Relaxed structures from a DFT study of Hf on La's site next to Zr on La's site in La2O3 (P-3m1); on the O site with 4 La at 2.37 to 2.45 Å

They can include metastable forms, forms that only their symmetry keeps from distorting, and reference structures, such as a clean host or a free molecule. Many lattices were held, and may come from another functional. Learned potentials proposed many of the starting structures, and made any amorphous part.

A supercell with the defect (1 Hf, 46 La, 72 O and 1 Zr atoms), relaxed in r2SCAN:
120
Lattice="0 13.6321 0 11.8057 -6.816 0 0 -6.816 -12.254" pbc="T T T"
O 9.758 -3.481 -12.25
O 0.041 0.081 -12.24
O 7.977 -6.947 -12.117
O 7.773 -0.023 -12.136
O 3.914 0.166 -12.148
O 6.005 3.361 -12.139
La 9.913 -7.923 -10.769
La 7.849 -4.655 -10.781
La 11.756 -4.477 -10.768
La 9.675 -1.188 -10.783
La 5.855 -1.136 -10.785
La 6.051 -8.076 -10.682
La 3.916 -4.593 -10.7
La 0.024 -4.544 -10.711
La 1.992 -0.946 -10.736
La 7.841 2.182 -10.69
La 3.987 2.306 -10.717
La 1.965 5.755 -10.729
O 7.806 -2.373 -10.156
O 3.849 -2.29 -10.178
O 11.743 -2.179 -10.199
O 5.871 -5.821 -10.101
O 9.859 -5.672 -10.082
O 0.11 -2.259 -10.149
O 9.849 1.103 -10.115
O 1.956 1.288 -10.108
O 3.959 4.617 -10.119
O 8.006 -9.173 -10.042
O 5.888 1.116 -10.005
O 1.952 -5.626 -9.945
O 5.919 -1.204 -8.403
O 9.704 -1.121 -8.354
O 11.763 -11.341 -8.253
O 9.909 -7.934 -8.344
O 7.83 -4.618 -8.329
O 11.794 -4.493 -8.32
O 1.987 -0.993 -8.315
O 3.934 2.295 -8.259
O 1.955 5.742 -8.345
O 3.992 -4.612 -8.239
O 7.842 2.246 -8.157
O 5.98 5.551 -8.2
La 3.921 -2.28 -7.683
La 7.83 -2.348 -7.664
La 11.763 -2.203 -7.689
La 5.921 -5.779 -7.605
La 9.853 -5.66 -7.634
La 0.066 -2.236 -7.649
La 5.844 1.021 -7.566
La 9.83 1.114 -7.62
La 1.961 1.253 -7.569
La 8.039 4.545 -7.605
La 3.85 4.568 -7.601
La 1.957 7.985 -7.595
O 4.175 -0.386 -6.254
O 1.727 3.754 -6.307
O 9.782 -3.392 -6.16
O 1.97 -3.339 -6.203
O 8.008 -6.823 -6.127
O 11.791 -6.78 -6.13
O 11.735 -0.02 -6.14
O 9.923 3.537 -6.131
O 3.93 6.721 -6.087
O 5.942 -3.456 -6.049
O 7.785 -0.08 -6.036
O 5.578 3.191 -5.81
O 2.382 1.384 -4.861
La 2.075 -0.987 -4.711
La 0.158 2.295 -4.701
La 9.881 -7.914 -4.598
La 3.97 -4.557 -4.603
La 7.906 -4.581 -4.586
La 5.9 -1.239 -4.612
La 9.804 -1.14 -4.601
La 11.783 2.353 -4.618
La 1.893 5.694 -4.64
La 7.735 2.235 -4.522
La 5.837 5.55 -4.51
Zr 4.194 2.403 -4.407
O 5.686 1.015 -4.002
O 9.823 1.171 -3.985
O 3.733 4.394 -4.023
O 7.93 4.546 -3.976
O 5.914 7.891 -3.95
O 1.958 7.99 -3.985
O 9.948 -5.619 -3.927
O 3.865 -2.289 -3.899
O 7.893 -2.319 -3.872
O 11.77 -2.309 -3.91
O 0.096 -2.19 -3.943
O 3.51 2.015 -2.371
O 1.976 -0.712 -2.308
O 0.369 2.09 -2.318
O 3.954 9.135 -2.156
O 0.018 9.168 -2.182
O 7.93 -4.592 -2.127
O 9.886 -1.147 -2.141
O 7.858 2.116 -2.132
O 1.989 5.665 -2.099
O 5.808 5.709 -2.098
O 9.836 5.697 -2.064
O 5.876 -1.146 -2.044
La 9.973 -5.631 -1.56
La 5.724 1.212 -1.579
La 3.935 4.325 -1.584
La 7.774 4.439 -1.558
La 0.084 11.457 -1.569
La 7.897 -2.281 -1.478
La 3.842 -2.194 -1.543
La 9.885 1.141 -1.524
La 0.041 4.464 -1.544
La 1.985 7.97 -1.531
La 5.911 7.956 -1.493
Hf 1.948 1.147 -1.299
O 10.05 -3.488 -0.15
O 1.963 10.449 -0.163
O 0.353 0.245 -0.14
O 3.521 0.254 -0.114
O 1.988 2.948 -0.144
O 5.772 3.273 -0.071
